Simulation summary

Task: estimate the r²SCAN result for KPd2Hg3 (space group Cmcm).
Answer: calculated density 9.69 g/cc, decomposition energy ΔEd (compound minus competing phases) 0 meV/atom, crystal binding energy relative to isolated atoms 2.02 eV per atom and DOS at the Fermi level 0.30 per eV per atom

Task: estimate the r²SCAN result for MgZn4S5 (space group P3m1).
Answer: calculated density 3.67 g/cc, decomposition energy ΔEd (compound minus competing phases) 18 meV/atom and crystal binding energy relative to isolated atoms 3.34 eV per atom

Task: estimate the r²SCAN result for Ti8MnCu3 (space group P4/mmm).
Answer: calculated density 5.62 g/cc, decomposition energy ΔEd (compound minus competing phases) 20 meV/atom, crystal binding energy relative to isolated atoms 4.45 eV per atom and DOS at the Fermi level 0.61 per eV per atom

Q: What does r2SCAN+D4 give for GaGeSe (space group R-3m)?
A: The calculated density is 5.07 g/cc and the decomposition energy ΔEd (compound minus competing phases) is 8 meV/atom.

Q: What does r²SCAN give for LuCo4In (space group F-43m)?
A: The calculated density is 10.13 g/cc, the decomposition energy ΔEd (compound minus competing phases) is 39 meV/atom, the crystal binding energy relative to isolated atoms is 4.42 eV per atom and the DOS at the Fermi level is 1.15 per eV per atom.

Task: estimate the r2SCAN+rVV10 result for Ca2Hg (space group Pnma).
Answer: calculated density 5.07 g/cc, decomposition energy ΔEd (compound minus competing phases) -12 meV/atom, crystal binding energy relative to isolated atoms 2.17 eV per atom and DOS at the Fermi level 0.80 per eV per atom

Task: estimate the r²SCAN result for CaNiIn2 (space group Cmcm).
Answer: calculated density 6.49 g/cc, decomposition energy ΔEd (compound minus competing phases) 4 meV/atom, crystal binding energy relative to isolated atoms 3.32 eV per atom and DOS at the Fermi level 0.46 per eV per atom

Q: What does HSE06 give for Ba2Nd2Fe4O11 (space group Cmmm)?
A: The calculated density is 6.63 g/cc and the decomposition energy ΔEd (compound minus competing phases) is 9 meV/atom.

Task: estimate the r2SCAN+rVV10 result for beta-pyrochlore CsOs2O6.
Answer: calculated density 7.81 g/cc, decomposition energy ΔEd (compound minus competing phases) -44 meV/atom, crystal binding energy relative to isolated atoms 5.29 eV per atom and DOS at the Fermi level 0.25 per eV per atom

Q: What does r²SCAN give for Co3Ga (space group Fm-3m)?
A: The calculated density is 8.96 g/cc, the crystal binding energy relative to isolated atoms is 4.34 eV per atom and the DOS at the Fermi level is 0.76 per eV per atom.

Task: estimate the r²SCAN result for RuW23N48 (space group C222).
Answer: calculated density 5.58 g/cc, decomposition energy ΔEd (compound minus competing phases) 215 meV/atom and crystal binding energy relative to isolated atoms 6.06 eV per atom

Task: estimate the r²SCAN result for Cu4TiS4 (space group I-42m).
Answer: calculated density 4.63 g/cc, decomposition energy ΔEd (compound minus competing phases) -52 meV/atom and crystal binding energy relative to isolated atoms 4.29 eV per atom

Q: What does r²SCAN give for Sr23PdNb4O32 (space group Cm)?
A: The calculated density is 4.79 g/cc, the decomposition energy ΔEd (compound minus competing phases) is 51 meV/atom and the crystal binding energy relative to isolated atoms is 5.66 eV per atom.

Q: What does r2SCAN+U give for ZnMnGe2O6 (space group C2/c)?
A: The calculated density is 4.87 g/cc and the decomposition energy ΔEd (compound minus competing phases) is 21 meV/atom.

Task: estimate the rev-vdW-DF2 result for Nb5Te2 (space group I4/mmm).
Answer: calculated density 8.15 g/cc, decomposition energy ΔEd (compound minus competing phases) 21 meV/atom and DOS at the Fermi level 0.96 per eV per atom

Task: estimate the r²SCAN result for fcc nickel.
Answer: calculated density 9.27 g/cc, decomposition energy ΔEd (compound minus competing phases) 0 meV/atom, crystal binding energy relative to isolated atoms 4.65 eV per atom and DOS at the Fermi level 1.18 per eV per atom
In the lab, Ni (Fm-3m) shows a density of 8.9 g/cm³ (fcc, 298 K) and a cohesive energy of 4.46 eV per atom.

Task: estimate the r²SCAN result for Zr21Nb7C28N (space group P1) (no spin).
Answer: calculated density 6.81 g/cc, crystal binding energy relative to isolated atoms 7.60 eV per atom and DOS at the Fermi level 0.23 per eV per atom

Q: What does r2SCAN+rVV10 give for Mg3Ga2Se6 (space group C2)?
A: The calculated density is 4.04 g/cc, the decomposition energy ΔEd (compound minus competing phases) is 38 meV/atom and the crystal binding energy relative to isolated atoms is 3.61 eV per atom.

Task: estimate the r²SCAN result for Ti3RhN (space group Cmcm).
Answer: calculated density 6.47 g/cc, decomposition energy ΔEd (compound minus competing phases) -6 meV/atom, crystal binding energy relative to isolated atoms 6.06 eV per atom and DOS at the Fermi level 0.40 per eV per atom

Q: What does r2SCAN+U give for Fe11Ga13O32 (space group P-1)?
A: The calculated density is 5.74 g/cc and the decomposition energy ΔEd (compound minus competing phases) is 16 meV/atom.

Task: estimate the r²SCAN result for ScHf (space group P-6m2).
Answer: calculated density 8.00 g/cc, decomposition energy ΔEd (compound minus competing phases) 39 meV/atom, crystal binding energy relative to isolated atoms 5.16 eV per atom and DOS at the Fermi level 1.12 per eV per atom

Q: What does r²SCAN give for Y3Ni2Ge3 (space group Cmcm)?
A: The calculated density is 6.58 g/cc, the decomposition energy ΔEd (compound minus competing phases) is -8 meV/atom, the crystal binding energy relative to isolated atoms is 5.04 eV per atom and the DOS at the Fermi level is 0.30 per eV per atom.

Task: estimate the r²SCAN result for Ag8MnGa7O16 (space group C2/m).
Answer: calculated density 7.17 g/cc, decomposition energy ΔEd (compound minus competing phases) 18 meV/atom, crystal binding energy relative to isolated atoms 4.27 eV per atom and DOS at the Fermi level 0.01 per eV per atom

Q: What does r²SCAN give for LiNi3Si (space group Cmcm)?
A: The calculated density is 6.81 g/cc, the decomposition energy ΔEd (compound minus competing phases) is 27 meV/atom, the crystal binding energy relative to isolated atoms is 4.40 eV per atom and the DOS at the Fermi level is 0.59 per eV per atom.